{"compound": "monoclinic La8P3I9", "space_group": "C2/m, monoclinic", "method": "r2SCAN+rVV10", "calculated band gap E_g [eV]": 0.00}